{"compound": "half-Heusler NiSbY", "system": "(001) biaxial strain, ε = +1.6%", "method": "GW (G0W0@PBE)", "calculated band gap [eV]": 0.8}